First-principles data

the gas-phase oxidative addition Pt(CH3)2(cod) + SiH2Cl2 → Pt(SiH2Cl)(CH3)2(cod)Cl, cod: 1,5-cyclooctadiene by PBE0-D3(BJ)//ωB97X-D3(BJ) (remark: the same calculation in ωB97M-V missed its lab check on activation energies; part of the path wasn't followed, so the barrier may be higher) → activation enthalpy ΔH‡ at 298 K relative to separated reactants (singlet pathway) 87.9 kJ/mol
gas-phase oxidative addition RhCp + PH3 → RhH(PH2)Cp by r²SCAN-D4//ωB97X-D3(BJ) (remark: the same calculation in ωB97M-V missed its lab check on activation energies; one step's saddle wasn't found in DFT) → relative enthalpy of the triplet transition state for step 2 of 2 at 298 K (separated reactants = 0) -168.6 kJ/mol
the gas-phase ligand exchange Rh(MeCp)(chd) + Al(CH3)3 → Rh(CH3)(chd) + Al(MeCp)(CH3)2, chd: 1,3-cyclohexadiene by PBE0-D3(BJ)//ωB97X-D3(BJ) (remark: not checked against measurements) → H(TS) − ΣH(isolated starting reactants) at 298 K for step 1 of 2 on the singlet path 55.6 kJ/mol
the gas-phase addition Ta((CH3)3CN)(N(CH3)2)3 + BCl3 → Ta(BCl2NC(CH3)3)(N(CH3)2)3Cl by PW6B95-D3(BJ)//ωB97X-D3(BJ) (remark: not checked against measurements; a lower saddle may exist) → H(TS) − ΣH(isolated starting reactants) at 298 K for step 1 of 2 on the singlet path -9.3 kJ/mol
metathesis reaction WH(O)₂Cl + AlH₃ → WH₂(O)₂ + AlH₂Cl in the gas phase by PBE0-D3(BJ)//ωB97X-D3(BJ) (remark: not checked against measurements) → H(TS) − ΣH(isolated starting reactants) at 298 K for step 2 of 2 on the singlet path -125.2 kJ/mol
gas-phase ligand exchange Rh(acac)(cod) + Al(CH3)2Cl → Rh(cod)Cl + Al(acac)(CH3)2, acac: acetylacetonate, cod: 1,5-cyclooctadiene by r²SCAN-D4//ωB97X-D3(BJ) (remark: not checked against measurements) → H(TS) − ΣH(isolated starting reactants) at 298 K for step 1 of 2 on the singlet path -39.3 kJ/mol
the gas-phase oxidative addition Pt(acac)2 + CH4 → PtH(acac)2(CH3), acac: acetylacetonate by PBE0-D3(BJ)//ωB97X-D3(BJ) (remark: the same calculation in ωB97M-V missed its lab check on activation energies) → H(TS) − ΣH(isolated starting reactants) at 298 K for step 2 of 2 on the singlet path 154.2 kJ/mol
the gas-phase ligand exchange RhCl3 + Al(N(CH3)2)3 → Rh(N(CH3)2)Cl2 + Al(N(CH3)2)2Cl by ωB97M-V//ωB97X-D3(BJ) (remark: not checked against measurements; a ground state's spin is unsure; spin-contaminated) → H(TS) − ΣH(isolated starting reactants) at 298 K for step 2 of 2 on the singlet path -141.9 kJ/mol
metathesis reaction PtF₆ + BCl₃ → PtClF₅ + BCl₂F in the gas phase by r²SCAN-D4//ωB97X-D3(BJ) (remark: not checked against measurements; strong spin-orbit coupling is left out) → relative enthalpy of the triplet transition state for step 2 of 2 at 298 K (separated reactants = 0) 2.2 kJ/mol
gas-phase reaction Ru(C2H5)Cp(CO)2 + Si(NH2)4 → Ru(C2H5)(NH2)(CO)2 + Si(NH2)3(cyclo[CHCHCHCHCH]), second reactant: a molecular model of an amino group; surface modeled: silicon nitride by ωB97M-V//ωB97X-D3(BJ) (remark: not checked against measurements; another of the model's groups binds in the highest saddle, which may lie too low) → H(TS) − ΣH(isolated starting reactants) at 298 K for step 2 of 2 on the singlet path 146.5 kJ/mol
gas-phase protolysis Pt(CH3)3Cp + HI → Pt(CH3)2CpI + CH4 by r²SCAN-D4//ωB97X-D3(BJ) (remark: the same calculation in ωB97M-V missed its lab check on activation energies) → H(TS) − ΣH(isolated starting reactants) at 298 K for step 2 of 2 on the singlet path 76.2 kJ/mol
the gas-phase ligand exchange TaI5 + Al(N(CH3)2)3 → Ta(N(CH3)2)I4 + Al(N(CH3)2)2I by PW6B95-D3(BJ)//ωB97X-D3(BJ) (remark: not checked against measurements; one step's saddle wasn't found in DFT) → H(TS) − ΣH(isolated starting reactants) at 298 K for step 2 of 2 on the singlet path -86.5 kJ/mol
metathesis reaction RhF₆ + SiH₂I₂ → RhF₅I + SiH₂FI in the gas phase by PBE0-D3(BJ)//ωB97X-D3(BJ) (remark: not checked against measurements; DFT didn't confirm the whole path) → ΔH≠ at T = 298 K, quartet spin surface, step 2 of 2, relative to separated reactants -158.5 kJ/mol
gas-phase ligand exchange SiCl(CH3)3 + SiCl(CH3)3 → SiCl2(CH3)2 + Si(CH3)4 by PBE0-D3(BJ)//ωB97X-D3(BJ) (remark: not checked against measurements; one step's saddle wasn't found in DFT) → H(TS) − ΣH(isolated starting reactants) at 298 K for step 1 of 2 on the singlet path 216.2 kJ/mol